r²SCAN molecular dynamics run on monolayer of MoS2, then modified (S replaced by O: 2.9 per nm²), recoil ejection of MoO from the surface, kick along the outward normal to the group MoO as a whole with ligands that it shared with its neighbours, which has 4 Mo-S, 1 Mo-O and 2 O-Mo bonds to the surface and whose Mo lies 1.66 Å below the highest atom, 1.40 nm² cell at 0 K, one trajectory after a recoil of 19.29 eV finished: kinetic energy of MoO along the surface normal at t = 9.31 fs = 15.71 eV, kinetic energy of MoO along the surface normal at t = 20.25 fs = 10.00 eV, kinetic energy of MoO along the surface normal at t = 32.72 fs = 8.25 eV, kinetic energy of MoO along the surface normal at t = 46.12 fs = 7.87 eV, kinetic energy of MoO along the surface normal at t = 60.26 fs = 6.91 eV, kinetic energy of MoO along the surface normal at t = 75.11 fs = 5.45 eV